## AlIn2PSb2 (space group Cm), neutral vacancy on the antimony sublattice (site 1 of 4), 36-atom host supercell, chemical potentials taken from the elemental phases
LDA results
remark: doubtful: it includes the strain energy of another functional's geometry
formation energy: 2.37 eV